- Co4PtSi5 in P4/m: AM05 density of electronic states g(E) within roughly 0.2 eV on either side of the Fermi level 0.704 states/eV per atom, spin polarisation in the vicinity of the Fermi level -10.75 %, highest spin moment of any atom 0.246 μB